[DFT-r2SCAN] rhombohedral ScCu4Ga2 in R-3m: ε_2^inter(0.5 eV) = 107, ε_2^inter(0.75 eV) = 64, ε_2^inter(1 eV) = 42, ε_2^inter(1.25 eV) = 31, ε_2^inter(1.5 eV) = 16, ε_2^inter(2 eV) = 7.9
[DFT-r2SCAN] monoclinic Bi(SO3)F in P21/m: bulk modulus (K) = 27.2 GPa
[DFT-r2SCAN] Heusler Cu2TiIn: rigidity modulus = 53.0 GPa, Young modulus = 141 GPa, lateral contraction ratio ν = 0.33, mass per unit volume = 8.08 g/cm³, bulk modulus (K) = 135 GPa, universal anisotropic index = 2.5
[r²SCAN+rVV10] orthorhombic Ba2Cd3Bi4 in Cmce: elastic stiffness constant C44 = 20.8 GPa, elastic stiffness constant C66 = 17.3 GPa
[DFT-r2SCAN] tetragonal Ti8CoCu3 in P4/mmm: volume scaling exponent of the magnetic moment = 2.37, bulk modulus (K) = 136 GPa
[r²SCAN+U] monoclinic KNi3(PO4)(P2O7) in P21/c: E above hull = 0.0 meV atom⁻¹, mass per unit volume = 3.98 g/cm³
[DFT-r2SCAN] Y2RhSn in P4/mmm: enthalpy of formation = -0.79 eV/atom
[r²SCAN+rVV10] PuC10O2N2H10Cl4 in P-1: O NQCC (absolute value) = 1.47 MHz, highest pure quadrupole resonance frequency of oxygen = 0.442 MHz
[r²SCAN+rVV10] trigonal Ca3TeSe2 in P-3m1: bulk modulus B = 49 GPa
[DFT-r2SCAN] Sc4AuC2Sb in P-6m2 (remark: metallic, and in good metals electrons carry most of the heat): Pugh ratio (K/G) = 1.96, longitudinal sound velocity = 5.42 km/s, transverse wave speed c_T = 2.99 km/s, mean acoustic wave velocity = 3.33 km/s, Debye temperature = 383 K, minimal lattice thermal conductivity (k_min) = 0.94 W/(m K)
[DFT-r2SCAN] Co2GeP in P21/c: ε_2^inter(3 eV) = 13, ε_2^inter(5 eV) = 16
[DFT-r2SCAN] monoclinic W2MoAl8 in C2/m: bulk modulus B = 160 GPa
[DFT-r2SCAN] monoclinic NbPd2Pt4 in C2/m: L* (CIELAB colour) = 84, CIE a* = 0.00, CIELAB b* (+ yellow, − blue) = -1, chroma C* = 1
[DFT-r2SCAN] Sr2Pd3ZnAl4 in P-4m2: volume per atom = 20.2 Å³/atom
[DFT-r2SCAN] monoclinic La8Co3Rh2 in C2/m: resistivity × MFP, worst axis = 30.1 ×10⁻¹⁶ Ω m²
[DFT-r2SCAN] orthorhombic La2Mg4RuIr in Amm2: D(E_F) = 0.76 per eV per atom
[r²SCAN+rVV10] monoclinic ordered RbTe0.5S1.5 in P21/c: normalized first moment of the occupied S 3p projected density of states about the VBM = -1.18 eV
[DFT-r2SCAN] orthorhombic La2PdPtZn4 in Amm2: resistivity × MFP, worst axis = 24.8 ×10⁻¹⁶ Ω m²
[DFT-HSE06] Cu(IO3)2 in P21/m: maximum magnitude of the atomic-sphere moment μ(Cu) = 0.77 μB
[r²SCAN+rVV10] orthorhombic CFC-13 in Cmc21: electron effective mass along the b axis = 1.3 mₑ, effective mass of electrons along the crystallographic a axis = 3.0 mₑ, electron effective mass along [001] = 5.7 mₑ
[DFT-r2SCAN] monoclinic Mg2PdZnGa in P21/m: real dielectric function ε_1(633 nm) = -11, imaginary part of the dielectric function at 633 nm = 15
[r²SCAN+U+rVV10] KNaFe2Br6 in C2/c: enthalpy of formation = -1.22 eV/atom
[r²SCAN+rVV10] monoclinic C2H12CuN8O8 in C2/c: principal component of the electric field gradient at the copper site = -6.70 ×10²¹ V/m², (V_xx − V_yy)/V_zz at the Cu site = 0.01, Cu NQCC (absolute value) = 35.6 MHz, highest pure quadrupole resonance frequency of copper = 17.8 MHz, principal component of the electric field gradient at the carbon site = -4.20 ×10²¹ V/m², (V_xx − V_yy)/V_zz at the C site = 0.55
[DFT-r2SCAN] Mn2RhSi in I-4m2: resistivity × MFP, worst axis = 23.7 ×10⁻¹⁶ Ω m²